r²SCAN+rVV10 run on clean Al-adatom-reconstructed AlN(0001)-2×2, neutral Sb atom on N's site, 1.00 nm² surface cell (remark: includes a rearrangement of the surface) finished: mean length of the Sb atom's bonds to the host (in the second atomic layer) = 2.68 Å, mean length of the Sb atom's bonds to the host (in the fourth atomic layer) = 2.46 Å